First-principles data

thortveitite (Sc$_2$Si$_2$O$_7$) [C2/m], (1 1 0) surface plane, d$_{slab}$ = 15.2 Å by PBEsol -> mean nearest-neighbour (NN) spacing 1.712 angstrom, film thickness (nucleus to nucleus) 14.34 angstrom, shortest interatomic contact 1.617 angstrom